Simulation summary

- GaN, Be_{i}–Li_{Ga} pair, charge +1, spin 1/2, about Cs symmetry, nucleus: Ga with 4 N at 1.89 to 2.03 Å and 1 Li at 2.28 Å, 2.03 Å from the atom with the most spin: PBEsol on HSE06 geometries (remark: the isotropic part lacks core polarization) isotropic hf interaction constant a of ⁶⁹Ga -55.0 MHz, dipolar hyperfine coupling T(⁶⁹Ga) (A∥ = A_iso + 2T) 2.10 MHz